DFT results

r2SCAN+U+rVV10 gives C14H26CoO20S2 in P-1, triclinic a mean atoms-in-molecules (AIM) charge on Co of 1.51 e, a mean atoms-in-molecules (AIM) charge on H of 0.52 e, a mean atoms-in-molecules (AIM) charge on C of 0.30 e, a mean atoms-in-molecules (AIM) charge on O of -1.29 e and a mean atoms-in-molecules (AIM) charge on S of 3.36 e. DFT-r2SCAN gives Al2Au2Mg in Pmmn, orthorhombic a second-order elastic constant C44 of 53.9 GPa, a second-order elastic constant C55 of 49.4 GPa and a second-order elastic constant C66 of 26.6 GPa. DFT-r2SCAN gives AgCu7 in I4/mmm, tetragonal a second-order elastic constant C11 of 187 GPa, a second-order elastic constant C12 of 136 GPa, a second-order elastic constant C13 of 135 GPa, a second-order elastic constant C33 of 183 GPa, a second-order elastic constant C44 of 77.4 GPa and a second-order elastic constant C66 of 80.6 GPa. r2SCAN+U gives CoNaF3 in Cmcm, orthorhombic an E(VB) − E(VB−1) in the spin channel of the valence-band maximum of 0.00 eV.